r²SCAN+D3(BJ)-ATM predicts that C6H4Br2O2S (Pc) (-2% biaxial strain in the (001) plane) has an electron effective mass m* of 1.02 m_0.
DFT-LDA gives CsCl-type caesium bromide (-0.8% biaxial strain in the (110) plane) an orientationally averaged effective hole mass (harmonic average) of 0.875 m_0, a strain energy per atom of 0.613 meV per atom and a mean in-plane stress (negative in compression) of -0.356 GPa.